Compound & Space group & System & Method & Result & lab value \\
\hline
intermetallic Co$_{3}$Ni$_{2}$Rh & P$\bar{6}$2m, no. 189 & - & r2SCAN+rVV10 & volume 11.2 Å³ per atom & - \\
rhombohedral GeTe & - & - & DFT (r2SCAN) & density 5.94 g/cm³; cohesive energy 3.10 eV/atom & density = 6.19 g/cm³ (rhombohedral), cohesive energy = 589 kJ/mol (heats of formation) \\
La$_{2}$ZnSb$_{4}$ (lanthanum zinc antimonide) & P$\bar{4}$m2, no. 115 & - & DFT (r2SCAN) & shear modulus 28 GPa; Young's modulus 72 GPa & - \\
PtSnF$_{8}$ (platinum tin fluoride) & C2/c, no. 15 & - & DFT (r2SCAN) & formation energy -2.01 eV per atom & - \\
Tl2Cd3Te4 & I-42d & - & r2SCAN+rVV10 & magnetic moment 0.00 μB per atom & - \\
MnSr$_{2}$PoO$_{6}$ & P2$_{1}$/c, no. 14 & - & r2SCAN+U & magnetic moment 0.00 μB per atom & - \\
Mg$_{5}$Fe$_{2}$H$_{12}$ (magnesium iron hydride) & Cm, no. 8 & - & DFT (r2SCAN) & formation energy -0.24 eV per atom & - \\
RbBiTi$_{2}$O$_{6}$ (rubidium bismuth titanium oxide) & R3m, no. 160 & compare: mixture & PBE against the same mixture & energy in PBE above the mixture of its competing phases 80 meV per atom & - \\
Tl$_{2}$BaTe$_{2}$ (thallium barium telluride) & R$\bar{3}$m, no. 166 & - & r2SCAN+rVV10 & formation energy -0.96 eV per atom & - \\
S3Cl & C2/m & - & r2SCAN+D4 & formation energy -0.01 eV per atom & - \\
CoKAsO$_{4}$ & R$\bar{3}$, no. 148 & - & r2SCAN+U & calculated band gap 3.01 eV & - \\
ZrSeS$_{2}$ & Pm, no. 6 & - & hybrid DFT (HSE06) & calculated least direct gap 1.53 eV & - \\
Cs$_{2}$Ag$_{2}$F$_{11}$ (cesium silver fluoride) & Cm, no. 8 & - & DFT (r2SCAN) & calculated band gap 1.40 eV & - \\
Re$_{2}$TaSiN$_{2}$ & P$\bar{3}$m1, no. 164 & - & DFT (r2SCAN) & density 13.18 g/cm³; energy above competing phases 274 meV/atom; cohesive energy 6.80 eV/atom; states at Fermi level 0.38 per eV per atom & - \\
LiClO4·H2O & P1 & - & r2SCAN+rVV10 & volume 13.3 Å³ per atom & - \\
MnCrF$_{4}$ (manganese chromium fluoride) & P$\bar{1}$, no. 2 & - & r2SCAN+U & volume 13.0 Å³ per atom & - \\
Cu$_{2}$CdHfTe$_{4}$ (copper cadmium hafnium telluride) & P$\bar{4}$2m, no. 111 & - & DD-r2SCANH with spin-orbit coupling & excess of the least direct gap over the band gap by DD-r2SCANH 0.03 eV & - \\
SCl$_{7}$Br & Cm, no. 8 & - & r2SCAN+D4 & volume 28.9 Å³ per atom & - \\
NbOF$_{3}$ & I4, no. 79 & - & DFT (r2SCAN) & formation energy -3.23 eV per atom & - \\
Cs2TcNCl5 & I4mm & - & r2SCAN+rVV10 & largest atomic moment 0.42 μB; magnetisation 0.00 T; lead of parallel spins over the best other order -6 meV per magnetic atom & - \\
Tl$_{2}$NiPdF$_{6}$ (thallium nickel palladium fluoride) & P4/mmm, no. 123 & - & r2SCAN+U & largest atomic moment 1.72 μB; magnetisation 0.00 T; lead of parallel spins over the best other order -208 meV per magnetic atom & - \\
ZnBe2N2 & P2/m & - & DFT (r2SCAN) & formation energy -0.73 eV per atom & - \\
intermetallic Th$_{2}$Pd$_{2}$Sn & P4/mbm, no. 127 & - & DFT-PBEsol & formation energy -0.87 eV per atom & - \\
YCo$_{4}$P$_{3}$ (yttrium cobalt phosphide) & P4/mmm, no. 123 & - & DFT-PBE & magnetic moment 0.00 μB per atom & - \\